With MACE-MPA-0 (machine-learned potential), we obtain for the Fe3W2Si(10-10) surface (P6_3/mmc, no. 194) (thickness t = 8.1 Å) a surface energy σ of 3.08 J/m2. Calculations on the (001) surface of FeCoNi3 (Cmcm) (13.9 Å film) with PBEsol yield a surface energy σ of 2.77 J/m2. Calculations on the ZnRuLa(10-10) surface (P-62m, no. 189) (thickness t = 6.0 Å) with r2SCAN yield a surface energy σ of 1.11 J/m2. Calculations on the (11-20) surface of Na2ThF6 (P-31m) (8.4 Å film) with PBEsol yield a surface energy σ of 0.53 J/m2. With r2SCAN, we obtain for the AuFrSe(100) surface (Cmcm, no. 63) (thickness t = 10.9 Å) a surface energy σ of 0.16 J/m2. Calculations on the Zn5ZrMg4(110) surface (P4/mmm, no. 123) (thickness t = 9.1 Å) with WC (remark: doubtful: it includes the strain energy of another functional's geometry) yield a surface energy σ of 1.10 J/m2. Calculations on the (11-20) surface of Mo2Ru3Ni (P-6m2) (8.2 Å film) with r2SCAN (remark: doubtful) yield a surface energy σ of 2.62 J/m2. With r²SCAN+rVV10, we obtain for the PtFe4(110) surface (I4/m, no. 87) (thickness t = 4.6 Å) (remark: doubtful: it includes the strain energy of another functional's geometry) a surface energy σ of 2.96 J/m2. With PET-OMat-S (machine-learned potential), we obtain for the (001) surface of CaMgS2 (Cmcm) (16.4 Å film) a surface energy σ of 0.28 J/m2. With PET-OMAD-S (machine-learned potential), we obtain for the HfB12(001) surface (Fm-3m, no. 225) (thickness t = 11.0 Å) a surface energy σ of 3.50 J/m2. With MACE-MPA-0 (machine-learned potential), we obtain for the PdTa(110) surface (P4/nmm, no. 129) (thickness t = 7.0 Å) a surface energy σ of 1.93 J/m2. Calculations on the TiS(100) surface (I4_1md, no. 109) (thickness t = 11.2 Å) with HISS (remark: doubtful: it includes the strain energy of another functional's geometry) yield a surface energy σ of 2.08 J/m2. Calculations on the Ga4BP5(11-20) surface (R3m, no. 160) (thickness t = 7.4 Å) with r²SCAN+SOC (remark: doubtful: it includes the strain energy of another functional's geometry) yield a surface energy σ of 0.75 J/m2. With r2SCAN, we obtain for the Zr(110) surface (Fm-3m, no. 225) (thickness t = 7.9 Å) a surface energy σ of 1.73 J/m2. In the lab, Zr (α (hcp), P63/mmc) shows a mean surface energy of 1.9 J/m². With r2SCAN, we obtain for the Pu(010) surface (Fddd, no. 70) (thickness t = 6.9 Å) a surface energy σ of 2.09 J/m2. Calculations on the Ti2NbC3(10-10) surface (P-3m1, no. 164) (thickness t = 5.3 Å) with r²SCAN+SOC yield a surface energy σ of 3.80 J/m2. With PBEsol, we obtain for the Ag5Pt3(110) surface (P4/mmm, no. 123) (thickness t = 9.9 Å) a surface energy σ of 1.50 J/m2. Calculations on the Al5Ni4Ru(101) surface (P4/mmm, no. 123) (thickness t = 11.4 Å) with r2SCAN yield a surface energy σ of 2.57 J/m2. Calculations on the Ca2SrTe3(010) surface (Immm, no. 71) (thickness t = 12.8 Å) with r²SCAN+D3(BJ)-ATM yield a surface energy σ of 0.42 J/m2. With HSE06, we obtain for the (010) surface of TiIr (Cmcm) (12.2 Å film) (remark: doubtful: it includes the strain energy of another functional's geometry) a surface energy σ of 2.74 J/m2. Calculations on the Ni2PtFe2Mn(110) surface (P4mm, no. 99) (thickness t = 3.7 Å) with HSE06 (remark: not the ground state; doubtful: it includes the strain energy of another functional's geometry) yield a surface energy σ of 1.83 J/m2. With PBEsol, we obtain for the Pb3Ca5(10-11) surface (P6_3/mcm, no. 193) (thickness t = 13.0 Å) a surface energy σ of 0.64 J/m2. With PBEsol, we obtain for the Zn4Ag4Au(110) surface (I4/mmm, no. 139) (thickness t = 18.6 Å) a surface energy σ of 1.10 J/m2. With PBEsol, we obtain for the Al3PAs2(010) surface (Cmc2_1, no. 36) (thickness t = 10.3 Å) a surface energy σ of 0.77 J/m2. With r2SCAN, we obtain for the Zn2Au2CaSr(11-20) surface (P-3m1, no. 164) (thickness t = 11.3 Å) a surface energy σ of 0.85 J/m2. With PBEsol, we obtain for the Ni4PdSc5(110) surface (P4/mmm, no. 123) (thickness t = 4.5 Å) a surface energy σ of 1.34 J/m2. With HSE06, we obtain for the AlRu4Ti5(110) surface (P4/mmm, no. 123) (thickness t = 6.5 Å) (remark: doubtful: it includes the strain energy of another functional's geometry) a surface energy σ of 2.61 J/m2. With r²SCAN+SOC, we obtain for the (110) surface of Ga2SnTe (I-42d) (8.7 Å film) (remark: doubtful: it includes the strain energy of another functional's geometry) a surface energy σ of 0.50 J/m2. With LDA, we obtain for the (11-20) surface of PtAuAg2 (P-6m2) (7.0 Å film) (remark: doubtful: it includes the strain energy of another functional's geometry) a surface energy σ of 1.89 J/m2. Calculations on the (11-20) surface of V2AlC (R3m) (8.6 Å film) with r²SCAN+D3(BJ)-ATM yield a surface energy σ of 3.26 J/m2. With HSE06, we obtain for the (11-20) surface of Ti3TaC2N2 (R-3m) (4.6 Å film) (remark: doubtful: it includes the strain energy of another functional's geometry) a surface energy σ of 3.52 J/m2. With PBEsol, we obtain for the MoWSi2(110) surface (P4mm, no. 99) (thickness t = 8.9 Å) a surface energy σ of 2.49 J/m2.